Task: estimate the r²SCAN+rVV10 result for Tl6SeI2Br2 in No. 12.
Answer: cell volume per atom 35.2 Å^3/atom